Calculated properties

Zn2Ge2SbP3 (C2) was studied in HSE06 with spin-orbit coupling where it matters, averaged at 300 K, over all directions, where its ⟨m$_{h}$*⟩ (HSE06) equals 0.40 mₑ.
Within HSE06 with spin-orbit coupling where it matters, averaged at 300 K, over all directions, rhombohedral CdZn$_{4}$Se$_{5}$ (#160) is found to have a ⟨m$_{h}$*⟩ (HSE06) of 0.64 mₑ.
Within HSE06 with spin-orbit coupling where it matters, averaged at 300 K, over all directions, AuScS2 (R-3m) is found to have a ⟨m$_{h}$*⟩ (HSE06) of 0.47 mₑ.
rhombohedral TlBiS$_{2}$ (#166) was studied in HSE06 with spin-orbit coupling where it matters, averaged at 300 K, over all directions, where its ⟨m$_{h}$*⟩ (HSE06) equals 0.23 mₑ.
Within HSE06 with spin-orbit coupling where it matters, averaged at 300 K, over all directions, AgCu3Ga4Se8 (P1) is found to have a ⟨m$_{h}$*⟩ (HSE06) of 0.60 mₑ.
orthorhombic BaCuScS$_{3}$ (#63) was studied in HSE06 with spin-orbit coupling where it matters, averaged at 300 K, over all directions, where its ⟨m$_{h}$*⟩ (HSE06) equals 0.75 mₑ.
ZnInAsTe (R3m) was studied in HSE06 with spin-orbit coupling where it matters, averaged at 300 K, over all directions, where its ⟨m$_{h}$*⟩ (HSE06) equals 0.47 mₑ.
Within HSE06 with spin-orbit coupling where it matters, averaged at 300 K, over all directions, Ca2CuZn2P3 (P63/mmc) is found to have a ⟨m$_{h}$*⟩ (HSE06) of 0.34 mₑ.
chalcopyrite CuBSe$_{2}$ was studied in HSE06 with spin-orbit coupling where it matters, averaged at 300 K, over all directions, where its ⟨m$_{h}$*⟩ (HSE06) equals 0.53 mₑ.
MgHgZn2S4 (I-42m) was studied in HSE06 with spin-orbit coupling where it matters, averaged at 300 K, over all directions, where its ⟨m$_{h}$*⟩ (HSE06) equals 0.92 mₑ.
Within HSE06 with spin-orbit coupling where it matters, averaged at 300 K, over all directions, zinc blende GaN is found to have a ⟨m$_{h}$*⟩ (HSE06) of 0.96 mₑ. In the lab, GaN (P63mc) shows a hole mass of 0.6 m_e (300 K).
Cu2HgGeTe3Se (Cm) was studied in HSE06 with spin-orbit coupling where it matters, averaged at 300 K, over all directions, where its ⟨m$_{h}$*⟩ (HSE06) equals 0.35 mₑ.
rhombohedral AlGeTe$_{3}$ (#148) (carriers: holes) was studied in HSE06 with spin-orbit coupling where it matters, averaged at 300 K, over all directions, where its ⟨m$_{h}$*⟩ (HSE06) equals 0.31 mₑ.
Within HSE06 with spin-orbit coupling where it matters, averaged at 300 K, over all directions, Cu2BeSiTe4 (I-4) (carriers: holes) is found to have a ⟨m$_{h}$*⟩ (HSE06) of 0.39 mₑ.
orthorhombic CdP$_{2}$ was studied in HSE06 with spin-orbit coupling where it matters, averaged at 300 K, over all directions, where its ⟨m$_{h}$*⟩ (HSE06) equals 0.62 mₑ.
Within HSE06 with spin-orbit coupling where it matters, averaged at 300 K, over all directions, rhombohedral AlSiTe (#166) is found to have a ⟨m$_{h}$*⟩ (HSE06) of 0.55 mₑ.
Within HSE06 with spin-orbit coupling where it matters, averaged at 300 K, over all directions, rhombohedral Pb$_{2}$SeS (#166) is found to have a ⟨m$_{h}$*⟩ (HSE06) of 0.09 mₑ.
Within HSE06 with spin-orbit coupling where it matters, averaged at 300 K, over all directions, Ag4Hg3Sn2Se9 (P1) is found to have a ⟨m$_{h}$*⟩ (HSE06) of 0.87 mₑ.
Within HSE06 with spin-orbit coupling where it matters, averaged at 300 K, over all directions, spinel Y2CdSe4 (Fd-3m) is found to have a ⟨m$_{h}$*⟩ (HSE06) of 0.77 mₑ.
Within HSE06 with spin-orbit coupling where it matters, averaged at 300 K, over all directions, orthorhombic Cu$_{2}$CdSiS$_{4}$ (#31) is found to have a ⟨m$_{h}$*⟩ (HSE06) of 1.04 mₑ.
trigonal CaZn$_{2}$As$_{2}$ (#164) was studied in HSE06 with spin-orbit coupling where it matters, averaged at 300 K, over all directions, where its ⟨m$_{h}$*⟩ (HSE06) equals 0.34 mₑ.
Within HSE06 with spin-orbit coupling where it matters, averaged at 300 K, over all directions, ZnIn2SnO6 (R3) is found to have a ⟨m$_{h}$*⟩ (HSE06) of 4.08 mₑ.
Within HSE06 with spin-orbit coupling where it matters, averaged at 300 K, over all directions, orthorhombic SrPrCuSe$_{3}$ (#62) (remark: without spin-orbit coupling) is found to have a ⟨m$_{h}$*⟩ (HSE06) of 1.16 mₑ.
Within HSE06 with spin-orbit coupling where it matters, averaged at 300 K, over all directions, rhombohedral ZnBeS$_{2}$ (#160) (carriers: holes) is found to have a ⟨m$_{h}$*⟩ (HSE06) of 0.79 mₑ.